NiBiO4 [I41md], (110) surface, 9.5 Å film; r²SCAN; ionization energy 6.86 eV
Zr2Sn3S3Se7 [Cm, monoclinic], 2D form, 1 layer; HSE06+D3(BJ) (remark: doubtful: this k-mesh is coarse for a metal); ionization energy 6.47 eV
SbS2 [C2/m], sheet, 2 layers; HLE16 (remark: doubtful); ionization energy 6.69 eV
SnGe [P63mc, hexagonal], (10-10) surface, 7.5 Å film, hydrogen-capped; GGA-PBEsol; ionization energy 4.49 eV
K2CdSiTe4, slab model of the (100) surface, about 13 Å thick (on the ordered crystal's own axes); HSE; ionization energy 5.82 eV
Te2SeO7, vanadium-on-Te substitution in a sheet, 1 in 8; r²SCAN; ionization energy 7.40 eV
GaAlPSb [Cm, monoclinic], (010) surface, 6.1 Å film; GGA-PBEsol; ionization energy 5.19 eV
Al5PSb4 [I-4], (100) surface, 19.0 Å film; mTASK; ionization energy 4.70 eV
BiF2Cl, slab model of the (001) surface, about 14 Å thick (on the ordered crystal's own axes); r²SCAN; ionization energy 8.26 eV
NiO2, 2D form; r²SCAN+rVV10; ionization energy 8.77 eV
YSiTe3 [P-31m, trigonal], 2D form, 1 layer; r²SCAN+D3(BJ); ionization energy 5.94 eV
CsAgCl2 [Cmcm], (001) surface, 11.1 Å film; r²SCAN; ionization energy 5.67 eV